r2SCAN + Boltzmann transport with a constant mean free path run on CuAu-type LiBi, DFT-r2SCAN optimised crystal structure (remark: this method missed its lab check; so anisotropic that a polycrystal's value can lie far from the mean) finished: apparent carrier concentration from the magnitude of the mean Hall coefficient at 295 K = 7.23 ×10²² cm⁻³, 295 K Hall mobility per nm of MFP = 0.855 cm²/(V s)